Calculated properties

the phosphorus–lutetium neutral-atom pair in isolation (lowest electronic state found, the interaction energy over the bare nuclei's repulsion) was studied in scalar-relativistic r²SCAN (remark: not checked against measurements), where its screening function (0.6 Å apart) equals 0.0320, its screening function (0.7 Å apart) equals 0.0219, its screening function (0.8 Å apart) equals 0.0155, its screening function (0.9 Å apart) equals 0.0110, its screening function (1 Å apart) equals 0.00774 and its screening function (1.1 Å apart) equals 0.00538.
The reaction [C4H9S]* + Si2Cl6 → Cl* + [C4H9S]Si(SiCl3)Cl2 at a full inhibitor layer of butanethiol (bound by BuSH → C4H9S* + ½ H2; 6.1 per nm²), less one molecule per cell, on bare Cu(111) (1.48 nm² cell, gas at 10 Pa) was studied in transition-state theory on optB88-vdW//r²SCAN+rVV10 (remark: not checked against measurements; with estimated vibrations), where its log10 of the net rate per site in s⁻¹, ignoring competing reactions (250 °C) equals -13.9, its log10 of the net rate per site in s⁻¹, ignoring competing reactions (400 °C) equals -10.8 and its log10 of the net rate per site in s⁻¹, ignoring competing reactions (550 °C) equals -8.8.
Rh_i in wurtzite GaN (net spin 1 μB at charge +2 and 2 μB at charge +1) was studied in r²SCAN + one-dimensional multiphonon theory with HSE06 coupling (remark: from an extrapolated curve; such values missed their lab check badly, and real capture can be far faster), where its direct multiphonon capture cross-section at 300 K (hole capture at charge +1) equals 1.4e-17 cm².
The ligand transfer F* + SnCl4 → Cl* + SnFCl3, which hands Cl to a top Al atom (originally bonded to 2 O and 2 F) on amorphous Al2O3 with 7.2×10¹⁴ F atoms/cm² (1.11 nm² cell) was studied in RPBE//r²SCAN+rVV10 (remark: not checked against measurements; one patch of a glass that a learned potential made; the surface is metastable, as it has a lower form), where its adsorption energy before reaction (negative if bound) equals 0.72 eV, its reaction energy (from the separated reactants to the separated products) equals 0.59 eV, its reaction energy (from the separated reactants to the adsorbed products, before desorption) equals 0.48 eV and its desorption energy of the gaseous product equals 0.11 eV.
One Ar atom in non-crystalline Si2N2O was studied in rev-vdW-DF2 on r²SCAN+rVV10 geometries (remark: not checked against measurements; a learned potential made the glass), where its barrier to permeation (highest point of the easiest path through the glass, relative to the free gas, median over 5 cells) equals 4.67 eV.
orthorhombic CaNiIn4 (space group Cmcm, orthorhombic) (r2SCAN structure, axes a < c < b) was studied in LAK, where its product ρλ of resistivity and mean free path (constant mean free path, along a) equals 12.2 ×10⁻¹⁶ Ω m², its product ρλ of resistivity and mean free path (constant mean free path, along b) equals 23.7 ×10⁻¹⁶ Ω m², its product ρλ of resistivity and mean free path (constant mean free path, along c) equals 16.9 ×10⁻¹⁶ Ω m² and its product ρλ of resistivity and mean free path (constant mean free path, from the conductivity's mean over directions) equals 16.3 ×10⁻¹⁶ Ω m².
wurtzite AlN with Mg on 12.5% of the cation sites and Mo on 4.17% of the cation sites (stress-free, one quasi-random Al40Mg6Mo2N48 cell, uniform polarization reversal through the layered hexagonal structure) was studied in r2SCAN meta-GGA (remark: not checked against measurements), where its switching barrier equals 145.3 meV per formula unit, its energy of the reversed state relative to the start, with the dopants left in place equals 2.2 meV per formula unit and its spontaneous polarization (half the charge switched along c) equals 126.1 μC/cm².
Within scalar-relativistic MP2, the nitrogen–osmium neutral-atom pair in isolation (lowest electronic state found, relative to the separate atoms) (remark: not checked against measurements; lacks spin-orbit coupling, which matters here) is found to have an interaction energy (0.8 Å apart) of 131.7 eV, an interaction energy (0.9 Å apart) of 71.72 eV, an interaction energy (1 Å apart) of 37.69 eV, an interaction energy (1.1 Å apart) of 17.88 eV, an interaction energy (1.2 Å apart) of 6.196 eV and an interaction energy (1.3 Å apart) of -0.734 eV.
SiCl4 adsorbed on AlN(0001), with OH on three in four of the top Al atoms and H2O on the rest (coverage 1.00 per nm², intact) was studied in r²SCAN+rVV10 (remark: not checked against measurements; partly dissociated, with a bond stretched by over 18%; the slab has an unscreened polarization field; the surface is metastable, as it has a lower form; a bond of the surface opens), where its adsorption energy (negative if bound) equals -0.69 eV.
adsorbed GaCl3 on a bare β-Ga2O3 (010) surface (coverage 0.73 per nm², intact) was studied in RPBE-D3//r²SCAN+rVV10 (remark: not checked against measurements; counts from the monomer, though the vapour can be largely dimers; the surface is metastable, as it has a lower form; at best metastable, as a reacted form is lower in r2SCAN+rVV10), where its adsorption energy (negative if bound) equals -2.03 eV.
A Zn atom (bonded to 5 O at 2.00 to 2.17 Å) in amorphous ternary oxide containing gallium and zinc in a mole ratio of 1 to 2 (defect-free, quenched sample 2) was studied in r2SCAN meta-GGA (remark: such values missed their lab check; a learned potential made the glass), where its quadrupole coupling C_Q of ⁶⁷Zn equals 26.2 MHz and its field-gradient asymmetry η equals 0.08.
orthorhombic Li2La2Ge3 (space group Cmcm, orthorhombic) (r2SCAN structure, axes a < c < b) was studied in HSE06 + Boltzmann transport with a constant mean free path (remark: not checked against measurements), where its transverse orbital magnetoresistance Δρ/ρ (averaged over three axes, with field times mean free path at 100 T nm) equals 11 %, its transverse orbital magnetoresistance Δρ/ρ (averaged over three axes, with field times mean free path at 1000 T nm) equals 270 %, its longitudinal orbital magnetoresistance Δρ/ρ (averaged over three axes, with field times mean free path at 100 T nm) equals 4.8 % and its longitudinal orbital magnetoresistance Δρ/ρ (averaged over three axes, with field times mean free path at 1000 T nm) equals 45 %.
Within HSE06 hybrid DFT, the (V_As–V_Ga) defect complex in zinc-blende GaAs (space group F-43m, cubic) (charge +1, spin 1/2, about Cs symmetry, nucleus: Ga with 4 As at 2.44 to 2.50 Å, 5.91 Å from the atom with the most spin, mean of 2 alike) (remark: sensitive to the k-mesh; the isotropic part lacks core polarization) is found to have a principal ⁶⁹Ga hyperfine value (smallest in size) of 39.2 MHz, a principal ⁶⁹Ga hyperfine value (middle in size) of 39.9 MHz and a principal ⁶⁹Ga hyperfine value (largest in size) of 60.4 MHz.
Within CCSD(T)//PBE0-D3(BJ), the gas-phase reaction GaEt3(NH3) → GaEt3 + NH3 is found to have a bond dissociation enthalpy at 298 K of 68.7 kJ/mol.
Within ωB97X-D3(BJ), gaseous TiCl(NH2)⁺ (doublet, cation of: amidochlorotitanium) is found to have a Hirshfeld charge on the Ti atom of 1.01 e, a Hirshfeld charge on the Cl atom of -0.06 e, a Hirshfeld charge on the amido ligand of 0.05 e, a Hirshfeld spin population on the Ti atom of 1.03, a Hirshfeld spin population on the Cl atom of 0.01 and a Hirshfeld spin population on the amido ligand of -0.03.
Within HSE06 on r²SCAN+rVV10 geometries, a (100)-oriented TiO2/SiO2 superlattice in the rutile structure (7 and 1 cation planes in turn, stress-free, space group P2/m) (remark: not checked against measurements) is found to have a calculated band gap of 3.26 eV.
a free-standing (111) film of 3 cation layers cut from polar orthorhombic (Pca21) HfO2 (polar axis c, 1×2 cell, with 1 × (O²⁻ added on the positive face and O²⁻ taken off on the negative face) per 90 Å² cell) was studied in r²SCAN+rVV10 (remark: not checked against measurements), where its mean bond length of O bound to 2 cations (at the polarization's negative face) equals 2.00 Å, its mean Bader charge of O bound to 2 cations (at the polarization's negative face) equals -1.27 e, its mean bond length of O bound to 3 cations (at the polarization's negative face) equals 2.15 Å, its mean Bader charge of O bound to 3 cations (at the polarization's negative face) equals -1.33 e, its mean bond length of O bound to 4 cations (at the polarization's negative face) equals 2.17 Å and its mean Bader charge of O bound to 4 cations (at the polarization's negative face) equals -1.34 e.
C2H2 on the γ-TiAl(110) surface terminated by Al was studied in optB88-vdW//rev-vdW-DF2 (remark: the same calculation in rev-vdW-DF2 missed its lab check on binding energies), where its harmonic free energy of adsorption at 10 Pa (200 °C) equals -1.36 eV, its harmonic free energy of adsorption at 10 Pa (300 °C) equals -1.11 eV and its harmonic free energy of adsorption at 10 Pa (400 °C) equals -0.85 eV.
The reaction [C6H13S]* + Ru(EtCp)2 → EtCp* + [C6H13S]Ru(EtCp) (Ru(EtCp)2 = bis(ethylcyclopentadienyl)ruthenium) at a full inhibitor layer of hexanethiol (bound by HexSH → C6H13S* + ½ H2; 5.7 per nm²), less one molecule per cell, on clean Ru(0001) surface (1.57 nm² cell, gas at 10 Pa) was studied in transition-state theory on optB88-vdW//r²SCAN+rVV10 (remark: not checked against measurements; an inhibitor lifts off the surface, over an unknown barrier; from a constrained structure, not a true saddle; includes a rearrangement of the surface; the final products' energy is unknown; the top may be a constrained point on the way into the layer; with estimated vibrations), where its log10 of the net rate per site in s⁻¹, ignoring competing reactions (150 °C) equals -33.2, its log10 of the net rate per site in s⁻¹, ignoring competing reactions (250 °C) equals -27.2 and its log10 of the net rate per site in s⁻¹, ignoring competing reactions (350 °C) equals -23.0.
Within r²SCAN molecular dynamics, one impact of a neutral 25 eV Ar atom on Si(100)-(2×1):Cl with one Cl per dimer Si atom (incident along the normal, on a line that passes 0.51 Å from Cl 1.9 Å above the top and 0.27 Å from Si at the top, slab at 0 K, depths below the host's highest atom, negative above it) (remark: one trajectory, not a mean) is found to have a distance from the projectile to its nearest atom (at 1.2 fs) of 3.66 Å, a distance from the projectile to its nearest atom (at 7.1 fs) of 3.01 Å, a distance from the projectile to its nearest atom (at 13.1 fs) of 2.38 Å, a distance from the projectile to its nearest atom (at 19.4 fs) of 1.82 Å, a distance from the projectile to its nearest atom (at 24.1 fs) of 1.64 Å and a distance from the projectile to its nearest atom (at 29.8 fs) of 1.85 Å.
Within r²SCAN+rVV10, the reaction H* + H* → H2(g) (recombinative desorption) at neighbouring atoms of two dimers in one row (Si-H and Si-H) on otherwise clean Si(001)-(2×1) with the first atom dimerised to one Sn atom (2.36 nm² cell) (remark: not checked against measurements) is found to have a reaction energy (to the separated products) of 1.89 eV, a reaction energy (to the adsorbed products, before desorption) of 1.81 eV and a desorption energy of the gaseous product of 0.07 eV.
Au_Ge in diamond-cubic Ge (net spin 1 μB at charge 0 and 0 μB at charge -1) was studied in HISS (remark: the spin is unsure; such barriers missed their lab check, and real ones can be far lower), where its Marcus capture barrier (electron capture at charge 0) equals 1.20 eV.
Within CCSD(T)//ωB97X-D3(BJ), the gas-phase dissociative ionization e⁻ + LaH(OMe)2 → LaH(OMe) + OCH3⁺ (rearranged) + 2 e⁻ (remark: not checked against measurements) is found to have a thermochemical threshold energy at 0 K of 11.98 eV.
Within PW6B95-D3(BJ)//ωB97X-D3(BJ), the gas-phase protolysis WH2Cp2 + HCl → WH2CpCl + CpH (remark: the same calculation in ωB97M-V missed its lab check on activation energies; the saddle lies below the separated products; a far lower saddle may exist) is found to have an activation enthalpy at 298 K (from separated reactants, singlet path) of 100.9 kJ/mol.
An O atom (bonded to 2 In, 1 Ga and 1 Zn at 1.91 to 2.20 Å) in a-InGaZnO4 cooled at a rate of 3 × 10¹² K/s (defect-free, quenched sample 1) was studied in r2SCAN meta-GGA (remark: such values missed their lab check; a learned potential made the glass), where its quadrupole coupling C_Q of ¹⁷O equals 3.78 MHz and its field-gradient asymmetry η equals 0.32.
An O atom (in Cl2HMoO2; bonded to H and Mo; donating an H bond to O) of the adsorbed product of the step O-MoOCl3* + H2O → O-MoOCl2(OH)* + HCl (earlier: MoOCl4 binds at O-H and loses Cl as HCl) on OH-terminated α-cristobalite SiO2(101) bearing 4.9 single Si–OH groups per square nanometer (coverage 0.61 per nm²) was studied in r²SCAN+rVV10 (remark: the product may have lower forms), where its bond length O-H equals 0.99 Å, its bond length O-Mo equals 1.83 Å, its hydrogen-bond length from H to its acceptor (donated to O) equals 1.67 Å and its height above the adsorbate-free surface's top heavy atom equals 1.2 Å.
Within ωB97M-V/C-PCM//B3LYP-D4, the hydrolytic scission of the Si–N linkage of Si(OH)3-NHSiH3, a molecular model of silicon nitride, facilitated by F⁻ in aqueous medium (3 further explicit waters, etchant at 1 mol/L, direct path with no adduct) (remark: this method missed its lab check; the change with temperature is unreliable; ωB97M-V's Si-N barriers are far below those from measured etch rates) is found to have a log10 of the Eyring rate per bond in s⁻¹ (80 °C, 1 mol/L of etchant) of 0.0.
Within r2SCAN meta-GGA, Pd_i in c-In2O3 (remark: the spin is unsure; a lower state may be missing) is found to have a unpaired electrons (charge +4) of 0.0, a unpaired electrons (charge +3) of 1, a unpaired electrons (charge +2) of 2, a unpaired electrons (charge +1) of 1, a unpaired electrons (charge 0) of 0.0 and a local moment on the Pd atom (charge +3, in its PAW sphere) of 0.53 μB.
the O⁻ + MoClBr dissociation channel of isolated MoOClBr⁻ was studied in ωB97M-V//ωB97X-D3(BJ) (remark: not checked against measurements; unsure, as CCSD(T) disagrees), where its dissociation energy at 0 K equals 7.29 eV.
the gas-phase reaction Hf(CH3)2Cp2 + cyclo[CH2SiH2CH2SiH2] → Hf(CH2SiH2CH2SiH2CH3)(CH3)Cp2 (second reactant: a molecular model of a carbosilane ring of two Si; surface modeled: a low-k organosilicate) was studied in ωB97X-D3(BJ), where its Hirshfeld charge on the Hf in the product equals 0.54 e and its Hirshfeld charge on the Si at the reaction site in the product equals 0.33 e.
Within CCSD(T)//ωB97X-D3(BJ), the gas-phase dissociative ionization e⁻ + Ti(SH)3 → Ti(SH)2 + SH⁺ + 2 e⁻ (remark: not checked against measurements) is found to have a thermochemical threshold energy at 0 K of 13.85 eV.
SiGe (F-43m) with In on 1.56% of the Ge sites (3.7×10²⁰ cm⁻³) (ordered alloy, periodic array of neutral dopants, at the undoped r2SCAN lattice, no spin-orbit coupling) was studied in LAK on r²SCAN geometries (remark: the same calculation in HSE06 missed its lab check), where its optical effective mass (undoped host with as many holes in rigid bands) equals 0.314 m_e and its unscreened plasma energy (undoped host with as many holes in rigid bands) equals 1.27 eV.